Calculated properties

Task: estimate the r²SCAN+U result for KCoP3O9 in P-6c2.
Answer: electrons per atom (filled shells, O 2p) 5.1 and band centre from the valence band top (filled shells, O 2p) -4.04 eV

Task: estimate the r²SCAN+rVV10 shifted to the HSE06 gap result for rhombohedral Bi2PbS2Te2 in R-3m, no. 166.
Answer: refractive index at long wavelengths 4.08, electronic permittivity 16.6, refractive index at 589 nm 5.58, birefringence at long wavelengths 0.215, birefringence at 589 nm 1.189 and onset of direct absorption at 1 per μm 1.30 eV

Q: What does r2SCAN give for Hf3RuN in Cmcm?
A: The electrons per atom (filled shells, Hf 5d) is 2.7, the band centre from the Fermi level (filled shells, Hf 5d) is -2.47 eV, the electrons per atom (filled shells, Ru 4d) is 7.3, the band centre from the Fermi level (filled shells, Ru 4d) is -2.53 eV, the electrons per atom (filled shells, N 2p) is 4.1 and the band centre from the Fermi level (filled shells, N 2p) is -5.08 eV.

Task: estimate the r2SCAN result for tetragonal BiGa5Zn in P4/mmm, no. 123.
Answer: mean Bader basin volume (Zn) 15.0 Å³, mean Bader basin volume (Ga) 19.0 Å³ and mean Bader basin volume (Bi) 32.5 Å³

Q: What does r2SCAN give for hexagonal Ge3La2Pd6 in P-62m, no. 189?
A: The mean Bader basin volume (La) is 21.1 Å³, the mean Bader basin volume (Pd) is 19.9 Å³ and the mean Bader basin volume (Ge) is 17.1 Å³.

Q: What does r2SCAN give for cubic NRhV3 in Pm-3m, no. 221?
A: The reflectance (450 nm) is 59 %, the reflectance (550 nm) is 56 %, the reflectance (633 nm) is 61 % and the reflectance (650 nm) is 61 %.

Task: estimate the r2SCAN result for hexagonal Bi2Hf3ZnZr3 in P-62m, no. 189.
Answer: reflectance (450 nm) 46 %, reflectance (550 nm) 51 %, reflectance (633 nm) 51 % and reflectance (650 nm) 51 %

Task: estimate the r2SCAN result for MgPt2Zn in P4/mmm.
Answer: electrons per atom (filled shells, Pt 5d) 9.3, band centre from the Fermi level (filled shells, Pt 5d) -3.28 eV, electrons per atom (filled shells, Zn 3d) 10 and band centre from the Fermi level (filled shells, Zn 3d) -7.35 eV

Q: What does r²SCAN+U+rVV10 give for monoclinic Br12Cu5Mn in C2/m, no. 12?
A: The mean Bader basin volume (Cu) is 12.1 Å³, the mean Bader basin volume (Mn) is 12.1 Å³ and the mean Bader basin volume (Br) is 31.7 Å³.

Task: estimate the r2SCAN result for Y2MnB10 in Pbam.
Answer: log moment slope with log volume 1.42 and hydrostatic bulk modulus 185 GPa

Q: What does r2SCAN give for monoclinic PdSTe in C2/m, no. 12?
A: The states at Fermi level with spin-orbit coupling is 0.32 per eV per atom.

Task: estimate the r²SCAN+rVV10 shifted to the HSE06 gap result for hexagonal BaBr2 in P-62m.
Answer: onset of direct absorption at 1 per μm 5.71 eV, calculated onset above band gap 0.78 eV, onset of direct absorption at 10 per μm 6.23 eV, direct absorption at 589 nm 0.00 per μm and efficiency of an ideal solar cell 0.5 μm thick by direct absorption 0.0 %

Task: estimate the r2SCAN result for tetragonal AlBaSnZn2 in I4mm, no. 107.
Answer: reflectance (450 nm) 55 %, reflectance (550 nm) 56 %, reflectance (633 nm) 51 % and reflectance (650 nm) 51 %

Task: estimate the HSE06 result for orthorhombic Cm3NbO7 in Cmcm, no. 63.
Answer: calculated band gap 3.7 eV

Q: What does r²SCAN+rVV10 give for rhombohedral In3Se in R-3m, no. 166?
A: The nearest neighbours (In–Se) is 2.90 Å and the nearest neighbours (In–In) is 3.08 Å.

Q: What does r²SCAN+rVV10 give for triclinic AgBr2Cl5 in P1, no. 1?
A: The hole mass (at 4° from c) is 1.3 m_e, the hole mass (at 9° from [1−10]) is 2.0 m_e and the hole mass (at 9° from [11−1]) is 6.2 m_e.

Task: estimate the r2SCAN result for tetragonal Ge4La2Ni3Ru in P-4m2, no. 115.
Answer: states at the Fermi level per eV per atom of its element (La 5d) 0.52, states at the Fermi level per eV per atom of its element (La 4f) 0.057, states at the Fermi level per eV per atom of its element (Ni 3d) 0.37, states at the Fermi level per eV per atom of its element (Ru 4d) 0.68, states at the Fermi level per eV per atom of its element (Ge 4s) 0.031 and states at the Fermi level per eV per atom of its element (Ge 4p) 0.25

Q: What does r2SCAN give for tetragonal Ba2CoCuN in P4/mmm, no. 123?
A: The states at the Fermi level is 0.46 per eV per atom.

Q: What does r2SCAN give for CoRh5 in Pmmm?
A: The electrons per atom (filled shells, Co 3d) is 7.6, the band centre from the Fermi level (filled shells, Co 3d) is -2.83 eV, the electrons per atom (filled shells, Rh 4d) is 8.2 and the band centre from the Fermi level (filled shells, Rh 4d) is -3.09 eV.

Q: What does r2SCAN give for orthorhombic IrZn3Zr4 in Pmmm, no. 47?
A: The interband ε2 (3 eV) is 13 and the interband ε2 (5 eV) is 9.9.

Task: estimate the r2SCAN result for rhombohedral Mo8ScZr3 in R3m, no. 160.
Answer: states at the Fermi level 0.56 per eV per atom

Task: estimate the r2SCAN result for hexagonal BiC2PZr4 in P-6m2, no. 187.
Answer: mean Bader basin volume (Zr) 13.5 Å³, mean Bader basin volume (C) 15.6 Å³, mean Bader basin volume (Bi) 30.8 Å³ and mean Bader basin volume (P) 22.3 Å³

Task: estimate the r²SCAN+rVV10 result for triclinic K2SeTe2Ti in P-1, no. 2.
Answer: calculated band gap 1.0 eV

Task: estimate the r²SCAN+U result for FeCr2V3(PO4)6 in P1.
Answer: field gradient Vzz (Fe) 2.30 ×10²¹ V/m² and field gradient's asymmetry (Fe) 0.21